Calculated properties

| Compound | Symmetry | System | Method | Remark | Result |
|---|---|---|---|---|---|
| Al(N(CH₃)₂)3(ads) + ZrI₄(ads) → Al(N(CH₃)₂)3I(ads) + ZrI₃(ads) on Al-terminated D0₂₃-ZrAl₃(110) | - | - | r2SCAN+rVV10//rev-vdW-DF2 | the same calculation in rev-vdW-DF2 missed its lab check; a lower path, on which other bonds change too, may exist | activation barrier from the separately adsorbed reactants 1.67 eV |
| monoclinic HfO2(010) between TiN(001) electrodes | - | O atom (bonded to 1 Al at 1.77 Å, 1 Hf at 1.99 Å and 1 Ti at 2.04 Å; bonded to the added Al; 2.0 Å into the monoclinic HfO2(010) from the electrode's outer plane) at Al on Hf's site (3.3 Å into the monoclinic HfO2(010) from the electrode's outer plane) in a stack | LAK ΔSCF on r2SCAN geometries | atoms' shifts narrowly missed their lab check; one small model of the interface; the stack has a lower, rebuilt form | core-level O 1s binding-energy shift (relative to the same atom without the defect) -0.25 eV |
| a-In–Ga–Zn–O with cation ratio In:Ga:Zn = 3:1:2 | - | O atom (bonded to 1 In and 2 Ga; 3.57 Å from the defect) at an O vacancy holding two H (charge +2; as one H on metal and a hydroxyl; the missing O was bonded to 1 In and 2 Zn; nearest metals Zn at 1.9 Å, Zn at 2.0 Å, In at 2.1 Å, In at 3.3 Å and Ga at 3.4 Å) | r²SCAN | such values missed their lab check; a learned potential made the glass | quadrupole coupling C_Q of ¹⁷O 4.19 MHz; field-gradient asymmetry η 0.61 |
| gaseous Se(NCO)2 | - | name: bis(isocyanato)selenium | G0W0@ωB97X-D3(BJ)//ωB97X-D3(BJ) | not checked against measurements | binding energy of occupied level 12 (counted from the highest, with levels of like energy grouped) 23.9 eV; binding energy of occupied level 13 (counted from the highest, with levels of like energy grouped) 29.3 eV; binding energy of occupied level 14 (counted from the highest, with levels of like energy grouped) 30.1 eV; binding energy of occupied level 15 (counted from the highest, with levels of like energy grouped) 34.8 eV |
| amorphous In-Ga-O with In:Ga = 2:1 | - | In atom (bonded to 5 O at 2.04 to 2.45 Å), defect-free, quenched sample 6 | r2SCAN with semicore states | such values missed their lab check, which had only other elements; a learned potential made the glass | quadrupole coupling C_Q of ¹¹⁵In 220 MHz |
| isolated Sn atom on H–Si(111) with one H bonded to every outermost Si atom | - | - | transition-state theory on r2SCAN+rVV10 | this method missed its lab check on barriers; the search for paths was incomplete; a lower route may have been missed; it has partly or wholly broken a bond of the surface; assumes that the spin changes freely along the path | rate per path of hopping in the easiest direction (25 °C) 0.012 s⁻¹; rate per path of hopping in the easiest direction (100 °C) 11 s⁻¹; rate per path of hopping in the easiest direction (250 °C) 24000 s⁻¹; rate per path of hopping in the easiest direction (400 °C) 1.8e+06 s⁻¹ |
| Cl-decorated (112̄3)[11̄00] symmetric tilt grain boundary in hcp Ru | - | substituting for Ru, 3.63 solute atoms per nm² | r²SCAN | the solute changed the boundary's structure | shortest Cl-Ru distance 2.29 Å; Bader charge of the Cl solute -0.53 e; expansion normal to the boundary, relative to the clean one 0.02 Å |
| a-In–Ga–Zn–O with cation ratio In:Ga:Zn = 1:2:1 | - | O atom (bonded to 2 In, 1 Ga and 1 Zn at 1.85 to 2.39 Å), defect-free, quenched sample 5 | LAK on r2SCAN geometries | such values missed their lab check; a learned potential made the glass | quadrupole coupling C_Q of ¹⁷O 3.78 MHz |
| the gas-phase protolysis SiH2(CH3)2 + H2 → SiH3CH3 + CH4 | - | - | r2SCAN-D4//ωB97X-D3(BJ) | - | reaction enthalpy at 298 K -12.4 kJ/mol |
| Si2N2O | Cmc21 | Al on Si's site next to P on Si's site, charge -1, spin 1/2, about C1 symmetry, nucleus: P with 1 O at 1.61 Å and 3 N at 1.71 to 1.89 Å, part of the defect and with the most spin | PBEsol on HSE06 geometries | this charge is never the stable one; the isotropic part lacks core polarization; in a test radical the isotropic part was over 25% off the all-electron value | isotropic ³¹P hyperfine coupling a 2730 MHz; axial ³¹P hyperfine coupling b (A∥ = a + 2b) 101 MHz |
| (110) surface of MgF₂ | - | ligand transfer F* + SiBr4 → Br* + SiFBr3, which hands Br to a top Mg atom (originally bonded to 5 F), 1.58 nm² cell | r2SCAN+rVV10 | this method missed its lab check on barriers; a more strongly bound state lies off this path | overall barrier (largest rise from any state to a later one, desorption included) 0.68 eV |
| aluminum nitride | P6₃mc, #186 | ordered alloy with B on 1 of 4 Al sites, wurtzite structure, neutral Al3BN4 cell of symmetry Cm, B fills whole (0001) planes, in tension along [0001], other stresses relaxed | RPBE | the cell distorts with no load, and only one orientation of that was followed; B has broken a bond, so the cell is no longer wurtzite | true tensile stress (at 15% tensile strain) 46.2 GPa; true tensile stress (at 16.3% tensile strain) 46.7 GPa; true tensile stress (at 17.5% tensile strain) 46.3 GPa; true tensile stress (at 18.8% tensile strain) 45.1 GPa; true tensile stress (at 20% tensile strain) 42.4 GPa |